Simulation summary

[r2SCAN] PdSr₂Ba₆ (space group Fm-3m), neutral V_Sr center, 36-atom supercell: mean outward NN displacement Δr around the defect = 0.004 Å, maximum host-atom displacement = 0.035 Å
[PBEsol] Mg₂Ge₂P₃Sb (space group C2): average volume per atom = 24 A^3/atom
[MACE-MPA-0 (machine-learned potential)] RuRhAl2 (space group Fm-3m), (110) surface, 10.5 Å film: specific surface energy = 2.3 J/m²
[r2SCAN] chalcopyrite AlAgS₂, Pb_Ag center, on 1 of 8 sublattice sites: lattice parameter a = 5.866 Å, unit-cell parameter c = 10.14 Å, average distance from the dopant site to its 4 nearest neighbors = 2.824 Å, relative change in volume per atom = 2.731 %
[HISS] Ni₅Co₄ (space group I4/mmm), (001) surface plane, 3.5 Å thick film (remark: doubtful: the run may have ended in a false, metastable or unconverged electronic or spin state): workfunction = 4.0 eV
[r2SCAN] BaTa2O6 (space group P-31m), (11-20) surface, 10.7 Å film: ionization energy = 7.4 eV
[MACE-MPA-0 (machine-learned potential)] Co3PtNi3 (space group P63/m), (0001) surface, 10.2 Å film: specific surface energy = 2.0 J/m²
[BEEF-vdW] Zn₄Pd₅Zr (space group P4/mmm), (101) surface plane, 11.8 Å thick film (remark: doubtful): D(E) averaged from about 0.2 eV below to about 0.2 eV above EF = 0.470 states/eV per atom